Simulation summary

Compound	Space group	expt.	Theory	Result
YMgAu$_{2}$	Fm-3m, #225	-	DFT (r2SCAN)	theoretical density 10.27 g/cc; formation energy with respect to competing phases 9 meV/atom; cohesive energy per atom 3.98 eV per atom; DOS(E$_{F}$) 0.47 per eV per atom
NaCuO$_{2}$	Cmcm, #63	-	r2SCAN+U	theoretical density 4.32 g/cc; formation energy with respect to competing phases 18 meV/atom
TiSe$_{7}$	P2$_{1}$/m, #11	-	r2SCAN+D4	theoretical density 5.03 g/cc; formation energy with respect to competing phases 51 meV/atom; DOS(E$_{F}$) 0.01 per eV per atom
Ti$_{2}$NbB$_{6}$	R-3m, #166	-	DFT (r2SCAN)	theoretical density 5.34 g/cc; formation energy with respect to competing phases -7 meV/atom; cohesive energy per atom 6.90 eV per atom; DOS(E$_{F}$) 0.23 per eV per atom
ScSbS$_{3}$	P2$_{1}$/m, #11	-	r2SCAN+rVV10	theoretical density 3.76 g/cc; formation energy with respect to competing phases 48 meV/atom; cohesive energy per atom 4.47 eV per atom
PtSbSe	P2$_{1}$3, #198	-	r2SCAN+rVV10	theoretical density 10.21 g/cc; formation energy with respect to competing phases 14 meV/atom; cohesive energy per atom 4.35 eV per atom; DOS(E$_{F}$) 0.42 per eV per atom
columbite-type ZnV$_{2}$O$_{6}$	-	ZnV2O6 (C2): density = 4350 kg/m³	DFT (r2SCAN)	theoretical density 4.84 g/cc; formation energy with respect to competing phases 11 meV/atom; cohesive energy per atom 5.42 eV per atom
ZnSc$_{8}$Ti$_{9}$N$_{18}$	C2/m, #12	-	DFT (r2SCAN)	theoretical density 4.99 g/cc; formation energy with respect to competing phases 19 meV/atom; cohesive energy per atom 6.44 eV per atom; DOS(E$_{F}$) 0.30 per eV per atom
BaSrSnS$_{3}$	P3m1, #156	-	r2SCAN+rVV10	theoretical density 4.32 g/cc; formation energy with respect to competing phases 106 meV/atom; cohesive energy per atom 4.55 eV per atom
KNaTaWO$_{6}$	P4bm, #100	-	DFT (r2SCAN)	theoretical density 7.14 g/cc; formation energy with respect to competing phases 22 meV/atom; cohesive energy per atom 6.08 eV per atom; DOS(E$_{F}$) 0.15 per eV per atom
TiNb4MoSn2	R3m	-	DFT (r2SCAN)	theoretical density 8.60 g/cc; formation energy with respect to competing phases 193 meV/atom; cohesive energy per atom 5.38 eV per atom; DOS(E$_{F}$) 1.07 per eV per atom
Fe$_{2}$PtO$_{5}$	C2/c, #15	-	r2SCAN+U	theoretical density 7.48 g/cc; formation energy with respect to competing phases 8 meV/atom
LaTe$_{3}$	Cmcm, #63	density = 6.88 g/cm³ (orthorhombic (pseudotetragonal))	vdW-DF3-opt2	theoretical density 6.79 g/cc; formation energy with respect to competing phases -11 meV/atom; DOS(E$_{F}$) 0.25 per eV per atom
SiB$_{8}$O$_{8}$F$_{12}$	P1, #1	-	DFT (r2SCAN)	theoretical density 2.03 g/cc; formation energy with respect to competing phases 8 meV/atom; cohesive energy per atom 5.88 eV per atom
ZnGaSnAs$_{3}$	P2$_{1}$, #4	-	r2SCAN+rVV10	theoretical density 5.49 g/cc; formation energy with respect to competing phases 17 meV/atom; cohesive energy per atom 3.18 eV per atom
BeTe	P42/mnm	BeTe (F-43m): cohesive energy = 661 kJ/mol (heats of formation); BeTe (zincblende, F-43m): density = 5.09 g/cm³ (calculated (X-ray) density)	DFT (r2SCAN)	theoretical density 4.76 g/cc; formation energy with respect to competing phases 69 meV/atom; cohesive energy per atom 3.43 eV per atom
Sn3GeTe4	R3m	-	r2SCAN+rVV10	theoretical density 6.25 g/cc; formation energy with respect to competing phases 19 meV/atom; cohesive energy per atom 3.27 eV per atom
ScHfOs$_{2}$	Fm-3m, #225	-	DFT (r2SCAN)	theoretical density 15.02 g/cc; formation energy with respect to competing phases 11 meV/atom; cohesive energy per atom 7.27 eV per atom; DOS(E$_{F}$) 0.58 per eV per atom
NaWO$_{2}$N	C2/c, #15	-	r2SCAN+rVV10	theoretical density 5.74 g/cc; formation energy with respect to competing phases 66 meV/atom; cohesive energy per atom 5.75 eV per atom
MgCu$_{3}$	Pm-3m, #221	-	DFT (r2SCAN)	theoretical density 6.90 g/cc; formation energy with respect to competing phases 71 meV/atom; cohesive energy per atom 3.37 eV per atom; DOS(E$_{F}$) 0.30 per eV per atom
Sc6SbS4	Cmcm	-	DFT (r2SCAN)	theoretical density 4.05 g/cc; formation energy with respect to competing phases 20 meV/atom; cohesive energy per atom 5.27 eV per atom; DOS(E$_{F}$) 0.65 per eV per atom
Ta$_{2}$Mn$_{13}$Co$_{8}$B$_{6}$	Fm-3m, #225	-	DFT (r2SCAN)	theoretical density 8.51 g/cc; cohesive energy per atom 4.80 eV per atom; DOS(E$_{F}$) 0.458 per eV per atom
YZrTe$_{2}$	R-3m, #166	-	DFT (r2SCAN)	theoretical density 6.55 g/cc; formation energy with respect to competing phases 267 meV/atom; cohesive energy per atom 4.66 eV per atom; DOS(E$_{F}$) 0.45 per eV per atom
zinc-blende BeS	-	density = 2.36 g/cm³ (ZnS type), cohesive energy = 824 kJ/mol, or 4.27 eV per atom (heats of formation)	DFT (r2SCAN)	theoretical density 2.35 g/cc; formation energy with respect to competing phases -1225 meV/atom; cohesive energy per atom 4.59 eV per atom
Mg2HfIr2Ag	P4/mmm	-	DFT (r2SCAN)	theoretical density 11.91 g/cc; formation energy with respect to competing phases 40 meV/atom; cohesive energy per atom 5.14 eV per atom; DOS(E$_{F}$) 0.23 per eV per atom
NaC6	Immm	-	DFT (r2SCAN)	theoretical density 2.14 g/cc; formation energy with respect to competing phases 29 meV/atom; cohesive energy per atom 6.65 eV per atom; DOS(E$_{F}$) 0.24 per eV per atom
InV3O8	P1	-	r2SCAN+U	theoretical density 4.41 g/cc; formation energy with respect to competing phases 88 meV/atom
K2Pt2Ge	Immm	-	DFT (r2SCAN)	theoretical density 7.40 g/cc; formation energy with respect to competing phases 29 meV/atom; cohesive energy per atom 3.76 eV per atom; DOS(E$_{F}$) 0.44 per eV per atom
Os$_{2}$TaGa	Fm-3m, #225	-	r2SCAN+rVV10	theoretical density 17.73 g/cc; formation energy with respect to competing phases -111 meV/atom; cohesive energy per atom 7.53 eV per atom; DOS(E$_{F}$) 0.04 per eV per atom
CuMg$_{3}$O$_{4}$	I4/mmm, #139	-	r2SCAN+U+rVV10	theoretical density 4.49 g/cc; formation energy with respect to competing phases 37 meV/atom
RbAuH3	I4/mmm	-	r2SCAN+rVV10	theoretical density 6.13 g/cc; formation energy with respect to competing phases -2 meV/atom; cohesive energy per atom 2.57 eV per atom
Y5Bi4Te5	I4/mmm	-	r2SCAN+rVV10	theoretical density 7.51 g/cc; formation energy with respect to competing phases 17 meV/atom; cohesive energy per atom 4.44 eV per atom; DOS(E$_{F}$) 0.21 per eV per atom